First-principles data

compound & symmetry & system & theory & mean distance from La to its 12 nearest neighbours [Å] \\
\hline
CaLaPbSn5 & No. 25 & 1 + 1 superlattice & DFT (PBEsol) & 3.371 \\